First-principles data

Task: estimate the r²SCAN with HSE06 band edges result for interstitial H in Zn2SiO4 (I-42d).
Answer: (+1/-1) CTL above the VBM 4.05 eV and (+1/-1) CTL below the CBM 0.69 eV

Q: What does r²SCAN with HSE06 band edges give for the O vacancy (V_O) in ordered Mg₀.₇₅Zn₀.₂₅O (P4/mmm) (site 1d at 0.5 0.5 0.5)?
A: The (+2/+1) CTL above the VBM is 2.15 eV, the (+2/+1) CTL below the CBM is 2.37 eV, the (+1/0) CTL above the VBM is 2.45 eV and the donor ionization energy (+1/0) is 2.08 eV.

Task: estimate the DD-RSH-CAM result for Ta in an interstitial position (Taᵢ) in cubic Sc₂O₃ (Ia3̄).
Answer: (+2/+1) CTL above the VBM 5.02 eV, (+2/+1) CTL below the CBM 2.27 eV, (+1/0) CTL above the VBM 5.18 eV, donor ionization energy (+1/0) 2.11 eV, acceptor ionization energy (0/-1) 6.16 eV and (0/-1) CTL below the CBM 1.12 eV

Task: estimate the HSE06 hybrid DFT result for Er on Hg's site in HgCd2S3 (Cc) (remark: 4f levels left out).
Answer: (+1/0) CTL above the VBM 1.51 eV and donor ionization energy (+1/0) 0.01 eV

Q: What does HSE06 hybrid DFT give for N on O's site in tetragonal scheelite BiVO4 (I41/a)?
A: The (+3/+2) CTL above the VBM is 1.18 eV and the (+3/+2) CTL below the CBM is 2.11 eV.

Q: What does r²SCAN+rVV10 with HSE06 band edges give for interstitial Ti in zinc-blende CdTe (F-43m) (remark: further charges may be stable)?
A: The (+3/+2) CTL above the VBM is 0.21 eV, the (+3/+2) CTL below the CBM is 1.36 eV, the (+2/+1) CTL above the VBM is 0.97 eV and the (+2/+1) CTL below the CBM is 0.60 eV.

Q: What does DD-RSH-CAM give for a Se antisite on the Bi site (Se_Bi) in ordered Bi₂Se₁.₅S₁.₅ (Pmc2₁) (site 2b at 0.5 0.21 0.65) (remark: further charges may be stable)?
A: The (+1/-1) CTL above the VBM is 1.11 eV and the (+1/-1) CTL below the CBM is 0.50 eV.

Task: estimate the HSE06 hybrid DFT result for the Mg self-interstitial (Mgᵢ) in MgCuAs (P4/nmm) (remark: further charges may be stable).
Answer: (+2/+1) CTL above the VBM 0.18 eV, (+2/+1) CTL below the CBM 0.05 eV, (+1/0) CTL above the VBM 0.22 eV and donor ionization energy (+1/0) 0.01 eV